Computed values

ordered Ge0.75Si0.25O2 in R-3, biaxial ε_∥ = -3%, (10-10) plane; DFT-r2SCAN; volume: 8.0 Å³ per atom